When strontium thiogallate (space group I422) is calculated with r2SCAN meta-GGA, the pressure derivative of the band gap is -6.8 meV/GPa, the calculated bandgap volume deformation potential α$_V$ is 0.25 eV, the calculated logarithmic volume derivative of the minimum direct bandgap is -0.20 eV and the hydrostatic bulk modulus is 37.4 GPa.

When NbF5 (space group Pmc21) is calculated with r2SCAN+rVV10, the Nb 4d orbital occupancy per atom is 2.2, the occupied Nb 4d band center relative to the valence band maximum is -2.83 eV, the F 2p orbital occupancy per atom is 5.4 and the occupied F 2p band center relative to the valence band maximum is -1.38 eV.

We ran r2SCAN+rVV10 on C28H30MnN6O8S2 (space group P-1) and found that its single-crystal elastic constant C24 is 2.0 GPa, its single-crystal elastic constant C25 is 1.4 GPa, its single-crystal elastic constant C26 is -0.3 GPa, its single-crystal elastic constant C34 is -7.3 GPa, its single-crystal elastic constant C35 is -0.1 GPa and its single-crystal elastic constant C36 is -1.7 GPa.

When TiMnRuGe (space group I-4m2) is calculated with r2SCAN meta-GGA, the K$_0$ is 169 GPa.

As measured, SrP2O6 (amorphous) has a density of 3.2 g/cm³. When strontium metaphosphate (space group P$\bar{1}$) is calculated with r2SCAN meta-GGA, the energy above the hull (EAH) is 34 meV per atom, the energy of cohesion is 5.55 eV per atom and the theoretical density is 3.13 g cm⁻³.

When AuC$_2$GeNb$_4$ (space group P$\bar{6}$m2) is calculated with r2SCAN meta-GGA, the absorptive part of the interband relative permittivity at 0.5 eV is 53, the absorptive part of the interband relative permittivity at 0.75 eV is 50, the absorptive part of the interband relative permittivity at 1 eV is 56, the absorptive part of the interband relative permittivity at 1.25 eV is 46, the absorptive part of the interband relative permittivity at 1.5 eV is 29 and the absorptive part of the interband relative permittivity at 2 eV is 20.

We ran r2SCAN meta-GGA on NiNb4C2S4 (space group P2/m) and found that its modulus of rigidity is 84.4 GPa, its Young's modulus (Y) is 210 GPa, its ν is 0.24, its theoretical density is 5.98 g cm⁻³, its hydrostatic bulk modulus is 134 GPa and its A$_U$ is 0.30.

When MgPdSn$_2$Sr (space group P4/nmm) is calculated with r2SCAN meta-GGA, the 450 nm reflectance is 44 %, the 550 nm reflectance is 46 %, the 633 nm reflectance is 40 % and the 650 nm reflectance is 39 %.

When LiSe$_4$UY (space group Imma) is calculated with r2SCAN+rVV10, the calculated band gap E$_g$ is 0.60 eV.

When Br$_6$CeCs$_2$Na (space group Fm$\bar{3}$m) is calculated with r2SCAN+U, the depth of the other spin channel's band edge below the valence band maximum is 1.47 eV and the E$_{CBM}$(opposite spin) − E$_{CBM}$ is 0.88 eV.

We ran r2SCAN + spin-orbit coupling on Mg$_2$NNi$_6$ (space group Fm$\bar{3}$m) and found that its spin magnetization is 0.08 T.

When CoGdGe (space group Pnma) is calculated with r2SCAN meta-GGA, the Gd 5d orbital occupancy per atom is 2.3, the E$_F$-referenced center of mass of the occupied Gd 5d partial DOS is -2.47 eV, the Gd 4f orbital occupancy per atom is 7.0, the E$_F$-referenced center of mass of the occupied Gd 4f partial DOS is -4.94 eV, the Co 3d orbital occupancy per atom is 7.8 and the E$_F$-referenced center of mass of the occupied Co 3d partial DOS is -2.07 eV.